Calculated properties

crystal  symmetry  system  method  remark  surface energy [J/m^2]
(0001)-oriented Ti₂Pt₃Zn₂ surface  R3̄m, no. 166  6.6 Å film  optPBE-vdW  -  0.93
(101)-oriented Y₃Ge₂ surface  P4/mbm, no. 127  7.3 Å film  vdW-DF3-opt1  doubtful: it includes the strain energy of another functional's geometry  1.55
RuRh4  R-3m  (10-11) surface, 6.9 Å film  r2SCAN meta-GGA  -  2.68
LaScRhSi2  I-4m2  (100) surface, 8.3 Å film  DFT (PBEsol)  -  1.67
(110)-oriented IrRh₄Al₅ surface  P4/mmm, no. 123  8.4 Å film  HSE03  doubtful: it includes the strain energy of another functional's geometry  2.08
(110)-oriented Mg₃Y₄Ru₂ surface  P2/m, no. 10  3.4 Å film  HSE06 hybrid DFT  doubtful: it includes the strain energy of another functional's geometry  1.05
(100)-oriented Mg₂CdS₂Se surface  Cmc2₁, no. 36  18.5 Å film  optB86b-vdW  doubtful: it includes the strain energy of another functional's geometry  0.69
(100)-oriented Rh₃BSn surface  I4/mcm, no. 140  5.7 Å film  r²SCAN+SOC  doubtful: it includes the strain energy of another functional's geometry  1.67
(010)-oriented ScTiGe₄ surface  Amm2, no. 38  7.5 Å film  HSE06 hybrid DFT  doubtful: it includes the strain energy of another functional's geometry  1.58
D023 ZrAl3  I4/mmm  (100) surface, 10.0 Å film  PET-OMat-S (machine-learned potential)  -  1.60
LaNiAs2  P4/nmm  (100) surface, 9.9 Å film  HSE12  doubtful: it includes the strain energy of another functional's geometry  0.95
Al2VO5  Cmcm  (001) surface, 14.3 Å film  r²SCAN-L  doubtful: it includes the strain energy of another functional's geometry  1.10